Computed values

GGA-PBEsol gives Pd8SeS (P-4, tetragonal) (uniaxial [100] strain of -0.8%) a computed E_gap of 0.00 eV.